DFT results

compound  space group  system  functional  result
orthorhombic NaTaO3  Pnma  +2% uniaxial strain along [001]  DFT-LDA  E(ε) − E(0) 3.058 meV per atom; tension-positive uniaxial stress 4.348 GPa
rhombohedral HgZnSn2O6  R3  -1.2% biaxial strain in the (0001) plane  PET-OMAD-S (machine-learned potential)  volume 12.2 Å3/atom
NiCoB  Fmmm  -  DFT (PBE)  volume 8.7 Å3/atom
monoclinic CoV2Se4  C2/m  -1% uniaxial strain along [100]  r2SCAN meta-GGA  longest Co bond length in the first coordination shell 2.449 Å; average transverse strain 0.205 %
monoclinic HfPtPd2Ge2  P2/m  -  rev-vdW-DF2  density of states within about 0.4 eV of the Fermi energy 0.559 states/eV per atom
CaZrO3  Cm  -  DFT (PBE)  electron effective mass 1.19 m_0
tetragonal BaSrTi2O6  P4/mmm  +2.4% uniaxial strain along [100]  rigid-ion Morse (force field)  volume 12.6 Å3/atom
tetragonal Sr2RuSnO6  I4/m  -  r2SCAN meta-GGA  largest on-site spin moment 1.150 μ_B